Simulation summary

The (001) surface of beta-Ag2Te (P21/c) (3.9 Å film) was studied in RPBE (remark: doubtful: it includes the strain energy of another functional's geometry), where its E_surf equals 0.23 J/m2.
The (1 0 0) facet of tetragonal LaCuOSe (lanthanum copper oxyselenide) (P4/nmm, No. 129) (film 6.0 angstroms in thickness) was studied in r2SCAN meta-GGA, where its E_surf equals 0.85 J/m2.
the (0 1 0) orthorhombic MoNbW surface (Fmm2, No. 42) (film 9.0 angstroms in thickness) was studied in DFT (PBE) (remark: doubtful: it includes the strain energy of another functional's geometry), where its E_surf equals 2.79 J/m2.
the (1 0 0) orthorhombic CoGePtSi surface (Pmn21, No. 31) (film 7.0 angstroms in thickness) was studied in optB86b-vdW (remark: doubtful: it includes the strain energy of another functional's geometry), where its E_surf equals 2.01 J/m2.
The (10-10) surface of ZrTa2C3 (P-3m1) (5.5 Å film) was studied in DFT (PBEsol), where its E_surf equals 4.02 J/m2.
The (010) surface of Ga (Cmce) (7.8 Å film) was studied in DFT (PBE), where its E_surf equals 0.72 J/m2. Experiment gives Ga (Cmce) a mean surface energy of 0.767 J/m² (283 to 293 K).
Within PET-OMat-S (machine-learned potential), the (0 1 0) orthorhombic Ca2CdPd surface (Amm2, No. 38) (film 4.2 angstroms in thickness) is found to have an E_surf of 0.52 J/m2.
Within DFT (PBEsol), the (001) surface of MoSi2-type Ti2Zn (I4/mmm) (10.7 Å film) is found to have an E_surf of 2.51 J/m2.
Within DFT (PBE), the (11-20) wurtzite aluminum nitride surface (film 11.0 angstroms in thickness) is found to have an E_surf of 2.21 J/m2.
the (0 0 1) monoclinic Al2CoNi surface (P21, No. 4) (film 9.1 angstroms in thickness) was studied in DFT (PBE) (remark: doubtful: it includes the strain energy of another functional's geometry), where its E_surf equals 2.45 J/m2.
Within DFT-LDA, the (11-20) trigonal BGaN2 surface (P3m1, No. 156) (film 5.7 angstroms in thickness) (remark: doubtful: it includes the strain energy of another functional's geometry) is found to have an E_surf of 0.40 J/m2.
the (0 1 0) orthorhombic GeSi3W2 surface (Amm2, No. 38) (film 9.2 angstroms in thickness) was studied in DFT (PBE), where its E_surf equals 2.05 J/m2.
Within SevenNet-l3i5 (machine-learned potential), the (111) surface of δ-TiH2 (Fm-3m) (12.8 Å film) is found to have an E_surf of 0.83 J/m2.
the (0 1 0) orthorhombic PtSiZr surface (Pnma, No. 62) (film 3.9 angstroms in thickness) was studied in MACE-MPA-0 (machine-learned potential), where its E_surf equals 2.10 J/m2.
the (0 1 0) orthorhombic LuN3Sc2 surface (Immm, No. 71) (film 9.2 angstroms in thickness) was studied in MACE-MPA-0+D3(BJ) (machine-learned potential), where its E_surf equals 1.79 J/m2.
Within PET-OMat-S (machine-learned potential), the (0001) corundum-type indium(III) oxide surface (film 7.3 angstroms in thickness) is found to have an E_surf of 0.99 J/m2.
The (100) surface of C49 TiSi2 (Cmcm) (5.3 Å film) was studied in PET-OMAD-S (machine-learned potential), where its E_surf equals 2.15 J/m2.
The (110) surface of CoSbO4 (Imma) (6.3 Å film) was studied in PBE+rVV10L (remark: doubtful: it includes the strain energy of another functional's geometry), where its E_surf equals 1.12 J/m2.
Within PW91, the (0 0 1) facet of monoclinic BiS2 (bismuth disulfide) (C2/m, No. 12) (film 13.2 angstroms in thickness) is found to have an E_surf of 0.14 J/m2.
the (10-10) L11 CuNi surface (film 5.7 angstroms in thickness) was studied in PET-OMat-S (machine-learned potential), where its E_surf equals 2.07 J/m2.
The (10-10) facet of hexagonal ZrN (zirconium nitride) (P63/mmc, No. 194) (film 8.2 angstroms in thickness) was studied in DFT (PBE) (remark: doubtful: it includes the strain energy of another functional's geometry), where its E_surf equals 1.52 J/m2.
Within MACE-MPA-0 (machine-learned potential), the (11-20) rhombohedral CdSSeZn surface (R3m, No. 160) (film 6.0 angstroms in thickness) is found to have an E_surf of 0.26 J/m2.
Within DFT (PBEsol), the (11-20) trigonal CGe2Si2Sn surface (P3m1, No. 156) (film 7.6 angstroms in thickness) is found to have an E_surf of 1.15 J/m2.
Within DFT (PBEsol), the (100) surface of In2GaP3 (I-4m2) (10.1 Å film) is found to have an E_surf of 0.73 J/m2.